Computed values

We ran optB86b-vdW on monoclinic ZrV₂S₅Se (Cm) and found that its net spin moment is 0.22 μB per atom.
When monoclinic Ta₂Ti₂CN₃ (Pm) is calculated with LAK, the net spin moment is 0.31 μB per atom.
When monoclinic YVCu₂Te₄ (P2/m) is calculated with PBEsol+SOC, the net spin moment is 0.27 μB per atom.
We ran DFT-r2SCAN on orthorhombic TiMo₂Co (Imm2) and found that its net spin moment is 0.40 μB per atom.
Experiment gives unstrained Fe3Si (DO3, Fm-3m) a saturation moment per atom of 1.2 μB (extrapolated to 0 K). We ran DFT-PBEsol on cubic Fe₃Si (Fm3̄m) (-2.4% uniaxial strain parallel to [110]) and found that its net spin moment is 1.16 μB per atom.
We ran DFT-r2SCAN on FePb3SeTe3 (R3m) (remark: not the ground state) and found that its net spin moment is 0.50 μB per atom.
We ran MS-B86bl on tetragonal CuMnAs (P4/nmm) (-3% (001) biaxial strain) (remark: not the ground state) and found that its net spin moment is 0.99 μB per atom.
Experimentally, VAu4 (I4/m) has a saturation moment per atom of 0.2 μB (0 K, approximate value, ordered alloy). When VAu4 (C2/m) is calculated with vdW-DF-C09, the net spin moment is 0.00 μB per atom.
We ran AM05+SOC on Li3RhO4 (Cmmm) (remark: not the ground state) and found that its net spin moment is 0.23 μB per atom.
When monoclinic NiTa₂S₂O₄ (Cm) is calculated with r2SCAN+rVV10, the net spin moment is 0.22 μB per atom.
We ran DFT-PBEsol on orthorhombic CrPd₂ (Fmmm) and found that its net spin moment is 0.00 μB per atom.
We ran mBEEF on tetragonal Co₂RhAl₃ (P4/mmm) and found that its net spin moment is 0.09 μB per atom.
We ran DFT (LDA) on MgMnP (P4/nmm) (remark: doubtful: it relaxed to a cell whose proportions differ from the given one's by over 8%) and found that its net spin moment is 0.11 μB per atom.
When trigonal Mg₃Mn₃Se₄Te₂ (P3m1) (lattice fixed to that of Mg₃Zn₃Se₄Te₂) is calculated with DFT (LDA), the net spin moment is 1.24 μB per atom.
When VRh2Ni (P4/mmm) (on the lattice of TiRh2Ni) is calculated with LDA+SOC, the net spin moment is 0.00 μB per atom.
When orthorhombic Na₂FeBr₄ (Cmmm) is calculated with DFT-r2SCAN, the net spin moment is 0.57 μB per atom.